compound  symmetry  method  E_form [eV per atom]
Sr2CdF6  Cmce  DFT-PBEsol  -3.33